{"compound": "tantalum nitride TaN", "space_group": "No. 189", "system": "Ag dissolved, chemical-potential range limited by precipitation of the pure elements or by vacancies forming spontaneously, without other compounds as competing phases", "method": "RPBE on r²SCAN geometries", "remark": "the same calculation in r2SCAN missed its lab check; may not be converged with the cell's size; this route is in doubt", "activation energy for Ta-vacancy-mediated diffusion at equilibrium under Ta-rich conditions, referenced to the most stable site [eV]": 6.07, "activation energy for Ta-vacancy-mediated diffusion at equilibrium under N-rich conditions, referenced to the most stable site [eV]": 4.10}